- TiC (titanium(IV) carbide) (space group Fm-3m, #225), Ar bound to the Ti vacancy, Ar coordinated by 5 Ti and 9 C, host C displaced from the lattice sites: r²SCAN shortest Ar-Ti interatomic distance 2.42 Å, shortest Ar-C interatomic distance 2.62 Å, Ar–vacancy distance (vacancy on the nearest ideal C site) 0.34 Å, distance from Ar to the nearest Ti vacancy 1.8 Å